crystal & space group & functional & remark & result \\
\hline
Pb7O4(BO3)Br3 & C2/c & HSE06, on the structure from r²SCAN, of the electrons alone, at long wavelengths & - & HSE06-calculated refractive-index anisotropy Δn 0.073; refractive index from the HSE06 hybrid functional 2.186 \\
orthorhombic SnBrCl & Pnma & r²SCAN+rVV10 & - & effective mass of electrons 0.66 mₑ \\
α-Tl2TeO3 & Pban & DFT-HSE06 & - & theoretical direct gap Eg^dir 2.48 eV \\
orthorhombic RbAuP & Cmce & DFT-r2SCAN & without LO-TO splitting & highest-frequency Γ mode without LO–TO splitting 415 cm⁻¹ \\